DFT results

crystal & space group & system & theory & share of the equilibrium shape on {210} [%] \\
\hline
Ga2O3 & Pnma & face: (2 1 0) & r2SCAN meta-GGA & 49 \\